Within r2SCAN+rVV10, a CuInP2S6-type monolayer of CuAlP2Se6 (P↑, relaxed from a polar initial configuration) (remark: this method missed its lab check; another form is lower than the polar one) is found to have a mobile cation height relative to the layer center, up positive of 1.172 Å.
a CuInP2S6-type monolayer of CuSbP2S6 (P↑, relaxed from a polar initial configuration) was studied in r2SCAN+rVV10 (remark: this method missed its lab check; another form is lower than the polar one), where its mobile cation height relative to the layer center, up positive equals 1.357 Å.